crystal	case	method	remark	mean length of the stretching bonds [Å]	Cartesian force constant between the bond's two atoms (along the bond) [eV/Å²]
OH-terminated α-cristobalite SiO₂(101) with 4.9 single Si-OH groups per nm²	band of the C-H stretch of CH bonded to two C and Ru (5 modes per cell) at the reacting site after the step O-H* + RuCpEt(CO)2 → O-Ru(C5H5)(CO)2* + C2H6, in-plane cell area of 1.6 nm²	r2SCAN+rVV10	the product may have lower forms	1.080	34.3